GGA-PBE gives rhombohedral Ag3Au2Bi (R32) a density of 12.88 g/cm3, a mean NN distance of 2.972 Å, a unit-cell edge length a of 5.351 Å, a lattice parameter c of 14.45 Å, a mean nearest-neighbour (NN) distance of gold for a coordination number of 12 of 3.039 Å and a mean nearest-neighbour (NN) distance of silver for a coordination number of 12 of 3.045 Å. SevenNet-l3i5 (machine-learned potential) predicts that Sn substituting for In in InPbTe2 (R-3m) (1 in 7) has a ΔE_sub of 0.0 eV.